Task: estimate the harmonic transition-state theory on RPBE//rev-vdW-DF2 result for the reaction Ru(dmpd)2* → Ru(dmpd)* + dmpd* on Ru(10-11) (dmpd: 2,4-dimethylpentadienyl) (remark: the path may rise further; only an estimate, as no saddle converged; the reactant is unbound in this method, so this means little).
Answer: log10 of the forward rate constant in s⁻¹ (200 °C) 9.6, log10 of the forward rate constant in s⁻¹ (300 °C) 10.1 and log10 of the forward rate constant in s⁻¹ (400 °C) 10.5

Task: estimate the harmonic transition-state theory on rev-vdW-DF2 result for the decomposition of adsorbed MoI4 to adsorbed MoI3 and adsorbed I on silicon-terminated tetragonal MoSi2(112) with 16.9 extra silicon atoms preadsorbed per square nanometer (simulation cell of 1.24 nm² in the surface plane) (remark: this method missed its lab check on clean surfaces' barriers; the surface itself rearranges; the layer rearranges into a lower form than its reference; the layer has a lower arrangement that the search missed; counts from the reactant's rearranged layer; may be too fast, as any rise to the separated fragments isn't counted).
Answer: log10 of the forward rate constant in s⁻¹ (200 °C) 9.7, log10 of the forward rate constant in s⁻¹ (300 °C) 10.2 and log10 of the forward rate constant in s⁻¹ (400 °C) 10.6

Q: What does harmonic transition-state theory on RPBE//rev-vdW-DF2 give for the surface step Ir(CH2CHCH2)2* + H* → Ir(CH2CHCH2)* + CH3CHCH2* on the (100) face of iridium (remark: only an estimate, as no saddle converged)?
A: The log10 of the forward rate constant in s⁻¹ (200 °C, per site at unit coverages) is -1.4, the log10 of the forward rate constant in s⁻¹ (300 °C, per site at unit coverages) is 1.2, the log10 of the forward rate constant in s⁻¹ (400 °C, per site at unit coverages) is 3.0 and the log10 of the backward rate constant in s⁻¹ (300 °C, per site at unit coverages) is 2.8.

Task: estimate the harmonic transition-state theory on optB88-vdW//rev-vdW-DF2 result for the reaction CH3CH(CH3)NH2* → CH3CH(CH3)NH* + H* on Al/Cu-terminated θ-CuAl2(101) (remark: the same calculation in rev-vdW-DF2 missed its lab check on barriers).
Answer: log10 of the forward rate constant in s⁻¹ (200 °C) 4.5, log10 of the forward rate constant in s⁻¹ (300 °C) 6.0, log10 of the forward rate constant in s⁻¹ (400 °C) 7.0, log10 of the backward rate constant in s⁻¹ (300 °C, per site at unit coverages) 2.4 and log10 of the reaction probability per collision from the gas (300 °C) -1.1